Compound, Symmetry, System, measured, Theory, Remark, Result
Li4ZnTeO6, C2, (110) surface, -, r²SCAN, -, surface energy σ 0.93 J/m^2
Bi2Mg6O9, "P-1, No. 2", -, -, r²SCAN+U, -, "calculated smallest direct band-gap energy E_g,dir 1.80 eV"
Mg13Cd4Al12(411), "I-43m, No. 217", -, -, r²SCAN, -, surface energy σ 0.76 J/m^2
Li3TlGa2O6, "Pmc2_1, No. 26", -, -, HSE06, -, calculated energy gap 2.31 eV
SrPdF6, "R-3, No. 148", -, -, r²SCAN, -, ΔE_f -2.55 eV per atom
Cs2SnTeSe2, "C2/m, No. 12", -, -, r²SCAN, -, magnetization M 0.00 μB per atom
alpha-Zr, P63/mmc, -, "shear modulus = 35.2 GPa (298 K), Young's modulus = 96 GPa (hcp)", r²SCAN, -, modulus of rigidity (G) 41 GPa; elastic modulus 108 GPa
LiCuAl2Se2S2, "C2, No. 5", arsenic replacing selenium (As_{Se}), -, "r²SCAN, against HSE06's band edges", -, defect donor level below the conduction band edge 2.79 eV; acceptor ionization energy ΔE_A from the valence band edge 1.44 eV; deepest defect level measured from the nearest band edge 1.44 eV; acceptor PL peak energy 1.52 eV; classical barrier for nonradiative carrier capture 1.68 eV
CsIn2SbSe2, "P-4m2, No. 115", -, -, r²SCAN+rVV10, -, ΔE_f -0.76 eV per atom
Be2SiC2, "Ibca, No. 73", -, -, r²SCAN, -, density ρ 2.79 g/cm³; cohesive energy per atom 5.60 eV per atom
Na2Mg5Al4P8, "P1, No. 1", -, -, r²SCAN, -, modulus of rigidity (G) 27 GPa; elastic modulus 69 GPa
HgTe, Pmma, -, "HgTe (zincblende, F-43m): band gap = 0.0 eV (298 K, zero-gap, direct)", r²SCAN, -, calculated energy gap 0.00 eV
CuMgBeAlS4, Pc, -, -, HSE06, -, calculated energy gap 4.04 eV
K9Hg5TlTe5, P42/m, -, -, r²SCAN+rVV10, -, incompressibility 20 GPa
SrRh3O6, "P2_1/m, No. 11", -, -, r²SCAN, -, modulus of rigidity (G) 46 GPa; elastic modulus 118 GPa
ScHf3C4, R-3m, (01-18) surface, -, r²SCAN, -, surface energy σ 1.78 J/m^2
YBiO4(100), "P2_1/c, No. 14", -, -, r²SCAN+rVV10, about 1.6 eV more on a face of like energy; a learned potential puts a cut that couldn't be used 0.29 J/m² lower, χ (semilocal DFT) 4.16 eV; E_vac − E_VBM (semilocal DFT) 5.82 eV
TiAgAu, "Pnma, No. 62", -, -, r²SCAN, -, incompressibility 139 GPa
Ta2Ru8Al7Ge, Amm2, (001) surface, -, the study of adsorption in HSE06 (starting from r²SCAN's structures), -, energy of hydrogen adsorption with the Heyd–Scuseria–Ernzerhof (HSE06) functional -0.56 eV
KGd2H2Se2, "P6_3/mmc, No. 194", -, -, r²SCAN, the magnetic order is undecided, magnetization M 2.11 μB per atom
orthorhombic neodymium gallate, -, -, "density = 7.57 g/cm³ (orthorhombic, single crystal)", r²SCAN, -, density ρ 7.52 g/cm³; decomposition energy ΔE_d (compound minus competing phases) -1 meV/atom
TiNi4Ga3(01-18), "R-3m, No. 166", slab: large, -, "learned potential, on a structure that it relaxed and DFT didn't", -, nitrogen adsorption energy predicted by a machine-learning interatomic potential on a structure optimised by the potential rather than by DFT -1.78 eV
Li2Sc2ThZr4N8, "P-3m1, No. 164", -, -, r²SCAN, -, density ρ 6.66 g/cm³; cohesive energy per atom 6.35 eV per atom; electronic density of states at the Fermi level N(E_F) 0.164 per eV per atom
Y2Tc3Ga, P63/mmc, -, -, r²SCAN, -, V/N 18.4 A^3/atom
hexaindium heptasulfide(001), "P2_1/m, No. 11", -, -, r²SCAN, may be polar, surface energy σ 0.36 J/m^2
copper tetracyanonickelate(001), "Cmcm, No. 63", -, -, RPBE, -, ΔE_H (RPBE) -0.25 eV
Cs2NaSbBr6, "Fm-3m, No. 225", -, -, r²SCAN+rVV10, -, magnetization M 0.00 μB per atom
PbZr2O6, "P2_1/c, No. 14", -, -, r²SCAN, -, calculated energy gap 2.06 eV
MgCd4O5, "R-3m, No. 166", -, -, r²SCAN+rVV10, -, ΔE_f -1.62 eV per atom
LiBa3BiTe2(201), "Cmce, No. 64", -, -, r²SCAN+rVV10, -, surface energy σ 0.54 J/m^2
Sc4O5, "I4/m, No. 87", without spin polarization, -, r²SCAN, -, V/N 11.6 A^3/atom
Ba2Hf3O8, "C2/m, No. 12", -, -, "r²SCAN+U, at the ground state's structure", -, estimated energy separation from the Ce³⁺ 5d state to the conduction band minimum 0.45 eV